DFT results

(100)-oriented ordered W₀.₅Mo₀.₅Si₂ surface (C2/m), 3.9 Å thin film by optB88-vdW => work function Φ 4.5 eV
ordered Si₀.₅Ge₀.₅ (Cmc2₁) by HSE06 => computed energy gap 1.0 eV; vs observed: Si0.5Ge0.5 (alloy, amorphous): optical gap 1.45 eV (film, hydrogenated a-Si,Ge:H, about 50 at.% Ge, glow discharge, Tauc plot)
laurionite-type HPbOBr, neutral Pb-on-Br antisite defect (Pb_Br), 32-atom simulation cell, with respect to the elemental phases by TPSS (remark: doubtful: it includes the strain energy of another functional's geometry) => defect formation energy 4.4 eV
(112̄0)-oriented CuCaP surface (P6₃/mmc), 4.0 Å thin film by PBE (remark: doubtful: it includes the strain energy of another functional's geometry) => surface energy per unit area 1.1 J/m^2
ordered Al₀.₅In₀.₅N (R3̄m), neutral In-on-Al antisite defect (In_Al), 28-atom simulation cell, with respect to the elemental phases by PET-OMat-S (machine-learned potential) => defect formation energy 3.3 eV
WNbC (P3m1) by MACE-MPA-0 (machine-learned potential) (remark: without LO-TO splitting) => maximum zone-center phonon frequency (no LO-TO splitting) 446 cm-1
Al₂In₂BAs₅ (P1), neutral As-on-Al antisite defect (As_Al) (site 2 of 2), 30 atoms per supercell by PBEsol => average outward breathing displacement of the defect's nearest neighbours 0.106 Å, greatest distance moved by any host atom 0.241 Å
(112̄0)-oriented ordered Sn₀.₅Ge₀.₅ surface (R3̄m), H-terminated 6.5 Å slab by r2SCAN => IP 4.8 eV
HfGeSi₄N₈ (Pm), neutral Ge-on-Si antisite defect (Ge_Si) (site 2 of 4), 42 atoms per supercell by PBE0 => computed maximum bandgap in the neighbourhood of the Fermi energy 4.917 eV, computed E_LUMO − E_HOMO 4.917 eV
Mo (Im-3m), (111) surface, 6.3 Å film by PBE => electronic DOS in a window of about ±0.2 eV centered on the Fermi energy 1.096 states/eV per atom
ZrSnSSe3 (P3m1), Cl substituting for S, 1 in 4 by LDA => substitution energy E_sub -0.4 eV
AlFe₂B₂ (Cmmm), C replacing B (C_B), x_C = 10% by PBEsol => a-axis length 2.872 Å, unit cell dimension b 11.01 Å, length of lattice vector c 2.802 Å, average distance from the impurity site to the 2 nearest atoms 1.655 Å, ΔV_atom/V_atom -0.379 %
Si₄Ge₃C (P4̄3m) by r2SCAN => electronic DOS in a window of about ±0.4 eV centered on the Fermi energy 0.060 states/eV per atom
ordered Sn₀.₇₅Ge₀.₂₅O₂ (Immm), neutral Sn monovacancy (V_Sn) (site 1 of 2), 24 atoms per supercell by r2SCAN => net magnetic moment of the simulation cell (spin only) 4 μ_B, largest local spin magnetic moment μ_spin 0.548 μ_B
Ir₂BaP₂ (I4/mmm), As replacing P (As_P), x_As = 10% by r2SCAN => electronic DOS in a window of about ±0.4 eV centered on the Fermi energy 0.441 states/eV per atom
ordered Ga₀.₅Al₀.₅P₀.₅As₀.₅ (Pmm2), Zn replacing Ga (Zn_Ga), substitution level 1/8 by r2SCAN => a-axis length 3.934 Å, unit cell dimension b 3.931 Å, length of lattice vector c 5.565 Å, average distance from the impurity site to the 4 nearest atoms 2.405 Å, ΔV_atom/V_atom -0.163 %
ordered Hf₀.₂Ti₀.₈Se₂ (P3̄m1), neutral Ti monovacancy (V_Ti) (site 1 of 2), 45-atom simulation cell, with respect to the elemental phases by optB88-vdW (remark: doubtful: it includes the strain energy of another functional's geometry) => defect formation energy 5.6 eV
(100)-oriented Al₄Ag₃ surface (C2/m), 5.7 Å thin film by PBEsol => electronic DOS in a window of about ±0.2 eV centered on the Fermi energy 0.385 states/eV per atom
VF₄, O replacing F (O_F) (1-fold site) in a sheet, x_O = 12.5% by PBE+U (remark: doubtful) => IP 9.3 eV
ordered Na₂Mo₀.₅W₀.₅O₄ (F4̄3m) by PBEsol => total (electronic + ionic) dielectric constant 6
Hf₅ZrC₆ (C2/m) by PET-MAD-S 1.6 (machine-learned potential) => volume per atom 13 Å³ per atom
TiSc₃N₄ (Pm3̄m) by PBE => volume per atom 11 Å³ per atom
(010)-oriented RuZrP surface (Pnma), 5.8 Å thin film by PBEsol => average distance from each atom to its closest neighbor 2.451 Å, vertical distance between the film's topmost and bottommost nuclei 3.913 Å, smallest interatomic separation 2.256 Å
(001)-oriented orthorhombic MgLiN surface, 5.0 Å thin film by PBEsol => surface energy per unit area 1.9 J/m^2